DFT results

When a N vacancy defect paired with Sc on the Ga site in wurtzite GaN in No. 186 (charge +2, spin 1/2, about Cs symmetry, nucleus: Ga with 3 N at 1.88 to 1.90 Å, 3.34 Å from the atom with the most spin, mean of 2 alike) is calculated with r²SCAN on HSE06 geometries, the ⁶⁹Ga quadrupolar coupling constant CQ is 79.5 MHz and the net unpaired spin inside the atomic Voronoi polyhedron is 0.153 electrons.

When the C interstitial in beta-Ga2O3 in No. 12 (charge +1, spin 1/2, about C1 symmetry, nucleus: Ga with 3 O at 1.82 to 1.86 Å and 1 C at 1.89 Å, 1.89 Å from the atom with the most spin) is calculated with PBEsol on HSE06 geometries (remark: this charge is never the stable one; the sign means little, as η is near 1), the ⁶⁹Ga quadrupolar coupling constant CQ is -31.6 MHz.